At the LDA level, MoCoGe [P6_3mc] (under 6 GPa pressure) (remark: doubtful: it includes the strain energy of another functional's geometry) shows an enthalpy relative to the Pnma structure of 84.64 meV/atom.